Calculated properties

revM06 predicts that a neutral Te monovacancy (V_Te) (next to 1 Sc, 3 Tl and 2 Y) in monoclinic YScTl2Te4 (P2/m, monoclinic) (calculated in a cell of 32 atoms) has a calculated gap between filled and empty levels of 1.904 eV.